BiSbTe3 (R3m, #160), [1-100] axis strained by +1.5%, remaining dimensions unchanged
functional: PBE+D4
strain energy per atom: 1.847 meV per atom
σ (uniaxial, tension positive): 1.166 GPa

TiAsCl (P3m1, #156), under biaxial strain of +1% in the (0001) plane
functional: PET-OMAD-S+D3(BJ) (machine-learned potential)
strain energy per atom: 0.645 meV per atom
direction-averaged in-plane stress σip (positive for tension): 0.603 GPa

Sr2ZrSnO6 (I4/m, #87), under biaxial strain of +1% in the (110) plane
functional: GGA-PBE
strain energy per atom: 2.621 meV per atom
direction-averaged in-plane stress σip (positive for tension): 2.918 GPa

CuPt-ordered In0.5Al0.5P (R3m, #160), under biaxial strain of -4.5% in the (0001) plane
functional: GGA-PBE
strain energy per atom: 48.47 meV per atom
direction-averaged in-plane stress σip (positive for tension): -7.742 GPa

InAgTe2 (P-42_1m, #113), under biaxial strain of +1.5% in the (100) plane
functional: GGA-PBE
strain energy per atom: 1.702 meV per atom
direction-averaged in-plane stress σip (positive for tension): 0.606 GPa

Li2SnMoO6 (R-3, #148), under biaxial strain of -3% in the (0001) plane
functional: LDA
strain energy per atom: 14.73 meV per atom
direction-averaged in-plane stress σip (positive for tension): -7.640 GPa

Zn4WO7 (F-43m, #216), under biaxial strain of +1% in the (111) plane
functional: SevenNet-l3i5 (machine-learned potential)
strain energy per atom: 1.682 meV per atom
direction-averaged in-plane stress σip (positive for tension): 1.976 GPa

SnO2 (I4/m, #87), -1.6% [001] uniaxial strain
functional: vdW-DF-cx
strain energy per atom: 2.974 meV per atom
σ (uniaxial, tension positive): -3.742 GPa

Ti2Sn2S7Se (P3m1), +2.4% uniaxial strain along [1-100]
functional: PBE+D3(BJ)
strain energy per atom: 3.924 meV per atom
σ (uniaxial, tension positive): 2.627 GPa

CdHgSTe (P3m1, #156), [0001] axis strained by +1%, remaining dimensions unchanged
functional: GGA-PBE
strain energy per atom: 0.613 meV per atom
σ (uniaxial, tension positive): 0.733 GPa

MoSTe (R3m, #160), under biaxial strain of +2.4% in the (0001) plane
functional: PET-OMat-S+D3(BJ) (machine-learned potential)
strain energy per atom: 15.96 meV per atom
direction-averaged in-plane stress σip (positive for tension): 5.112 GPa

Li2TeO3 (Cc, #9), +1% biaxial strain parallel to (100), zero out-of-plane strain
functional: PET-OMat-S (machine-learned potential)
strain energy per atom: 0.880 meV per atom
direction-averaged in-plane stress σip (positive for tension): 1.012 GPa

YInN2 (P4/nmm, #129), -0.8% [110] uniaxial strain
functional: PET-MAD-S 1.6+D3(BJ) (machine-learned potential)
strain energy per atom: 0.647 meV per atom
σ (uniaxial, tension positive): -1.974 GPa

CuPt-ordered Ga0.5Al0.5As (R3m, #160), under biaxial strain of +1% in the (0001) plane
functional: PET-MAD-S 1.6 (machine-learned potential)
strain energy per atom: 2.224 meV per atom
direction-averaged in-plane stress σip (positive for tension): 1.505 GPa

SrGaGeH (P3m1, #156), under biaxial strain of +1% in the (10-10) plane
functional: GGA-PBE
strain energy per atom: 0.843 meV per atom
direction-averaged in-plane stress σip (positive for tension): 0.931 GPa

ordered HgSe0.5Te0.5 (P3m1, #156), [11-20] axis strained by +3%, remaining dimensions unchanged
functional: GGA-PBEsol
strain energy per atom: 5.411 meV per atom
σ (uniaxial, tension positive): 1.801 GPa